| Compound | System | Theory | Remark | Result |
|---|---|---|---|---|
| P21/c monoclinic phase of ZrO2 with Y dopants on 3.12% of cation sites and V co-dopants on 3.12% | fully relaxed, single Zr30YVO64 SQS | r2SCAN+rVV10 | - | average dynamical charge of Y, Born (transverse) 3.99 e; average dynamical charge of Zr, Born (transverse) 5.32 e; average dynamical charge of V, Born (transverse) 5.62 e; average dynamical charge of O, Born (transverse) -2.64 e |
| 6.25 cat.% Y-doped tetragonal (P42/nmc) HfO2 with charge-compensating vacancies on 1.56% of the oxygen sites and the dopants filling consecutive cation planes perpendicular to the c axis of the polar phase | Hf30Y2O63 supercell, cell shape and volume relaxed to zero stress | r2SCAN+rVV10 | the cell is held, and may deform if free | average dynamical charge of Y, Born (transverse) 3.96 e; average dynamical charge of Hf, Born (transverse) 5.24 e; average dynamical charge of O, Born (transverse) -2.62 e |